Task: estimate the r2SCAN meta-GGA result for BiAu3Sb (space group P-1, no. 2).
Answer: per-atom electron population of the occupied Au(5d) states 9.7, mean energy of the filled gold 5d states measured from the Fermi level -4.60 eV, per-atom electron population of the occupied Bi(6s) states 1.9, mean energy of the filled bismuth 6s states measured from the Fermi level -11.16 eV, per-atom electron population of the occupied Bi(6p) states 3.1 and mean energy of the filled bismuth 6p states measured from the Fermi level -3.69 eV

Task: estimate the r2SCAN meta-GGA result for YbKS2 (space group R-3m, no. 166).
Answer: per-atom electron population of the occupied K(3p) states 6.0, mean energy of the filled potassium 3p states measured from the Fermi level -13.10 eV, per-atom electron population of the occupied Yb(5d) states 1.9, per-atom electron population of the occupied Yb(4f) states 13.2, mean energy of the filled ytterbium 4f states measured from the Fermi level -1.75 eV and per-atom electron population of the occupied S(3p) states 4.9

Task: estimate the r2SCAN meta-GGA result for ordered Mg0.5Cd0.25Zn0.25S (space group I-42m, no. 121).
Answer: per-atom electron population of the occupied Cd(4d) states 10, mean energy of the filled cadmium 4d states measured from the valence band edge -7.24 eV, per-atom electron population of the occupied Zn(3d) states 10, mean energy of the filled zinc 3d states measured from the valence band edge -5.54 eV, per-atom electron population of the occupied S(3p) states 5.4 and mean energy of the filled sulfur 3p states measured from the valence band edge -1.73 eV

Q: What does r2SCAN meta-GGA give for GaRuZr (space group P-62m, no. 189)?
A: The per-atom electron population of the occupied Zr(4d) states is 2.9, the mean energy of the filled zirconium 4d states measured from the Fermi level is -2.29 eV, the per-atom electron population of the occupied Ru(4d) states is 7.4, the mean energy of the filled ruthenium 4d states measured from the Fermi level is -2.24 eV, the per-atom electron population of the occupied Ga(4s) states is 1.1 and the mean energy of the filled gallium 4s states measured from the Fermi level is -6.84 eV.

Q: What does r2SCAN meta-GGA give for K3Pd2H4 (space group Cmcm)?
A: The per-atom electron population of the occupied K(3p) states is 6.0, the mean energy of the filled potassium 3p states measured from the Fermi level is -16.19 eV, the per-atom electron population of the occupied Pd(4d) states is 9.4, the mean energy of the filled palladium 4d states measured from the Fermi level is -3.48 eV, the per-atom electron population of the occupied H(1s) states is 1.3 and the mean energy of the filled hydrogen 1s states measured from the Fermi level is -5.84 eV.

Q: What does r²SCAN+rVV10 give for Bi3Sn2In7 (space group P2/m, no. 10)?
A: The per-atom electron population of the occupied Sn(5p) states is 2.3, the mean energy of the filled tin 5p states measured from the Fermi level is -3.02 eV, the per-atom electron population of the occupied Bi(6s) states is 1.8, the mean energy of the filled bismuth 6s states measured from the Fermi level is -10.77 eV, the per-atom electron population of the occupied Bi(6p) states is 3.0 and the mean energy of the filled bismuth 6p states measured from the Fermi level is -2.92 eV.

Q: What does r²SCAN+rVV10 give for UK2S3 (space group C2/m, no. 12)?
A: The per-atom electron population of the occupied K(3p) states is 6.0, the mean energy of the filled potassium 3p states measured from the Fermi level is -14.28 eV, the per-atom electron population of the occupied U(6d) states is 2.4, the per-atom electron population of the occupied U(5f) states is 2.9, the mean energy of the filled uranium 5f states measured from the Fermi level is -1.13 eV and the per-atom electron population of the occupied S(3p) states is 4.8.

Q: What does r2SCAN meta-GGA give for ZnNi3Ca2Ge4 (space group P-4m2, no. 115)?
A: The per-atom electron population of the occupied Ge(4p) states is 3.4 and the mean energy of the filled germanium 4p states measured from the Fermi level is -3.16 eV.